Calculated properties

Crystal; System; Functional; Remark; ¹³⁹La Fermi contact hyperfine coupling [MHz]; ¹³⁹La dipolar hyperfine term A_dip (A∥ = A_iso + 2A_dip) [MHz]
A-La₂O₃; Sc-for-La substitution, charge +1, spin 1/2, about Cs symmetry, nucleus: La with 7 O at 2.30 to 2.74 Å, 2.74 Å from the atom with the most spin; PBEsol on HSE06 geometries; the isotropic part lacks core polarization; -21.4; 16.3